ZrAgZn (#189) was studied in PET-MAD-S 1.6 (machine-learned potential), where its bulk elastic modulus equals 109 GPa.

carbon disulphide (#136) (at 0.5 GPa) was studied in HSE06+BSE, where its binding energy of the first direct exciton equals 1.880 eV and its E_X (lowest bright state) equals 1.929 eV.